Simulation summary

1. gaseous GaCl3(PMe3), name: trichloro(trimethylphosphine)gallium: G0W0@ωB97X-D3(BJ)//ωB97X-D3(BJ) (remark: not checked against measurements) ionization energy of occupied level 2, counted from the highest, degenerate levels grouped 10.8 eV, ionization energy of occupied level 3, counted from the highest, degenerate levels grouped 11.0 eV, ionization energy of occupied level 4, counted from the highest, degenerate levels grouped 11.2 eV, ionization energy of occupied level 5, counted from the highest, degenerate levels grouped 12.2 eV, ionization energy of occupied level 6, counted from the highest, degenerate levels grouped 12.4 eV, ionization energy of occupied level 7, counted from the highest, degenerate levels grouped 13.4 eV
2. gaseous SbF3, name: antimony trifluoride: G0W0@ωB97X-D3(BJ)//ωB97X-D3(BJ) (remark: not checked against measurements) ionization energy of occupied level 2, counted from the highest, degenerate levels grouped 14.9 eV, ionization energy of occupied level 3, counted from the highest, degenerate levels grouped 15.5 eV, ionization energy of occupied level 4, counted from the highest, degenerate levels grouped 16.2 eV, ionization energy of occupied level 5, counted from the highest, degenerate levels grouped 16.7 eV, ionization energy of occupied level 6, counted from the highest, degenerate levels grouped 20.2 eV, ionization energy of occupied level 7, counted from the highest, degenerate levels grouped 36.5 eV